Simulation summary

1. 6-atom Zn cluster on H-passivated Si(111) with one H per surface Si atom, most stable structure located, not reacted with the substrate: rev-vdW-DF2 (remark: the same calculation in r2SCAN+rVV10 missed its lab check; a larger cell may hold a lower, longer shape; rests on an intact structure that is metastable against reacting with the surface) energy released per atom when isolated adatoms aggregate into the cluster (positive if exothermic) 0.16 eV, ΔE for detaching one adatom to infinite separation on the surface 0.24 eV, energy per atom above the bulk-metal reference 0.84 eV, E_bind per atom, free-atom reference (positive = stable) 0.27 eV, energy required to break up into separate 4- and 2-atom clusters on the surface 0.35 eV, energy required to break up into separate 3- and 3-atom clusters on the surface 0.42 eV
2. Mn_6/α-cristobalite SiO2(101) with 4.9 single Si–OH groups per nm², most stable structure located, not reacted with the substrate: PBEsol (remark: the same calculation in r2SCAN+rVV10 missed its lab check; may include a change of the surface itself; a much lower form may have been missed; rests on an intact structure that is metastable against reacting with the surface; the flat form may be barely stable, or a saddle; its magnetic state differs between methods; the flat form isn't level) energy released per atom when isolated adatoms aggregate into the cluster (positive if exothermic) 1.55 eV, ΔE for detaching one adatom to infinite separation on the surface 2.59 eV, E_bind per atom, free-atom reference (positive = stable) 2.04 eV, energy required to break up into separate 4- and 2-atom clusters on the surface 4.14 eV, energy required to break up into separate 3- and 3-atom clusters on the surface 4.72 eV
3. a 3-atom Ni cluster on hydroxylated α-Al2O3(0001), with 15.3 bridging OH per nm², lowest form found, unreacted with the surface: PBEsol (remark: the same calculation in r2SCAN+rVV10 missed its lab check) energy released per atom when isolated adatoms aggregate into the cluster (positive if exothermic) 1.25 eV, energy per atom above the bulk-metal reference 2.72 eV, E_bind per atom, free-atom reference (positive = stable) 2.74 eV
4. 5-atom Ni cluster on the bare TiN(100) surface, most stable structure located, not reacted with the substrate: RPBE (remark: the same calculation in r2SCAN+rVV10 missed its lab check) energy released per atom when isolated adatoms aggregate into the cluster (positive if exothermic) 0.97 eV, ΔE for detaching one adatom to infinite separation on the surface 1.51 eV, energy per atom above the bulk-metal reference 0.98 eV, E_bind per atom, free-atom reference (positive = stable) 3.16 eV, energy required to break up into separate 3- and 2-atom clusters on the surface 1.86 eV
5. a 3-atom In cluster on Ru(0001), with a quarter layer of O in hcp hollows (2×2), lowest form found, unreacted with the surface: r2SCAN+rVV10 (remark: this method missed its lab check; the slab's magnetism may be an artefact) energy released per atom when isolated adatoms aggregate into the cluster (positive if exothermic) 0.11 eV, ΔE for detaching one adatom to infinite separation on the surface 0.15 eV, E_bind per atom, free-atom reference (positive = stable) 3.24 eV
6. Pd_4 cluster supported on a MoS2 monolayer, most stable structure located, not reacted with the substrate: PBEsol (remark: the same calculation in r2SCAN+rVV10 missed its lab check) energy released per atom when isolated adatoms aggregate into the cluster (positive if exothermic) 0.22 eV, energy per atom above the bulk-metal reference 1.45 eV, E_bind per atom, free-atom reference (positive = stable) 3.00 eV, energy required to break up into separate 2- and 2-atom clusters on the surface 0.60 eV
7. supported In_2 cluster on bare θ-TaN(0001), Ta-terminated, most stable structure located, not reacted with the substrate: r2SCAN+rVV10 (remark: this method missed its lab check; the program warned about an electronic state; the slab's magnetism may be an artefact) energy released per atom when isolated adatoms aggregate into the cluster (positive if exothermic) 0.06 eV, ΔE for detaching one adatom to infinite separation on the surface 0.13 eV, E_bind per atom, free-atom reference (positive = stable) 3.54 eV
8. cobalt cluster containing 4 atoms, supported on copper(100), most stable structure located, not reacted with the substrate: RPBE (remark: the same calculation in r2SCAN+rVV10 missed its lab check) energy released per atom when isolated adatoms aggregate into the cluster (positive if exothermic) 0.68 eV, ΔE for detaching one adatom to infinite separation on the surface 1.29 eV, energy per atom above the bulk-metal reference 1.06 eV, E_bind per atom, free-atom reference (positive = stable) 3.30 eV, energy required to break up into separate 2- and 2-atom clusters on the surface 1.39 eV